Calculations on the fcc Ir(111) / 4 atomic planes of W2N (fcc metal with ordered N in half of its octahedral holes)(001) / fcc Ir(111) junction (bottom/middle/top, surface cell ratio 15:5:15, ε_max = 2.8%, in-plane rotation of close-packed rows between adjacent crystals 4° (lower interface), 4° (upper interface), leads co-oriented) with r²SCAN (remark: an idealized interface; a layer is distorted or partly rebuilt) yield a Q_Bader/A of the lower Ir of -4.6 e/nm², a W2N net Bader charge per unit interface area of 9.1 e/nm² and an areal Bader charge density of the top Ir of -4.4 e/nm².
With r²SCAN, we obtain for the face-centred cubic Ir(111) contact with a 7-atomic-layer rocksalt-structure TaN(111) interlayer, N-terminated (bottom-up layer order, 4:3:4 surface meshes in the common cell, largest strain 0.7%, in-plane misorientation of close-packed rows 30° between layers 1 and 2 and 30° between layers 2 and 3, twinned electrodes) (remark: an idealized interface; a lower structure may exist) a Q_Bader/A of the lower Ir of 1.1 e/nm², a TaN net Bader charge per unit interface area of -2.2 e/nm² and an areal Bader charge density of the top Ir of 1.1 e/nm².
Calculations on the junction of (111)-oriented fcc iridium with (001)-oriented C49-phase ZrSi2 (written bottom/top, 17:4 surface unit cells matched, mismatch strain up to 1.6%, each crystal twisted by 11° from the previous one (close-packed rows)) with r²SCAN (remark: an idealized interface) yield a Q_Bader/A of the lower Ir of -8.9 e/nm² and a net charge per unit area of the upper ZrSi2 from Bader analysis of 8.9 e/nm².
Calculations on the junction of (111)-oriented fcc iridium with (0001)-oriented C40-phase NbSi2 (from bottom to top, 3:1 cell coincidence, strain no more than 0.9%, close-packed rows aligned) with r²SCAN (remark: an idealized interface) yield a Q_Bader/A of the lower Ir of -8.1 e/nm² and a net charge per unit area of the upper NbSi2 from Bader analysis of 8.1 e/nm².